DFT results

GGA-PBEsol run on monoclinic Al3InN2Sb2 (Cm, No. 8) finished: near-Fermi-level density of states (DOS, window half-width ≈ 0.2 eV) = 0.247 states/eV per atom